Task: estimate the r2SCAN+rVV10 result for CuI (111)B (F-43m) grown on Ag<sub>2</sub>BaSnS<sub>4</sub> (100) (I222), lattice match 2.
Answer: work of separation 0.277 J/m^2, shortest interatomic distance across the interface 2.15 angstrom and interfacial dipole energy 0.618 eV